compound, space group, case, method, remark, ΔHf [eV atom⁻¹]
tetragonal dicobalt boride, I4/mcm, magnetic ordering: ferromagnetic, r²SCAN, doubtful, -0.20